| Compound | Case | Functional | Remark | net W gain per ALD cycle at a substrate temperature of 400 °C [atoms/nm²] |
|---|---|---|---|---|
| thermal atomic layer deposition of W on W(110) from WOCl<sub>4</sub> and H<sub>2</sub>, with WOCl<sub>4</sub> dosed first | doses: 10 Pa for 2 s then 100 Pa for 10 s, with 5 s purges | a mean-field microkinetic model on optB88-vdW//rev-vdW-DF2 (worse than guessing on published processes) | this model missed its lab check; depends on steps whose barriers are unknown; self-limited growth | 0.63 |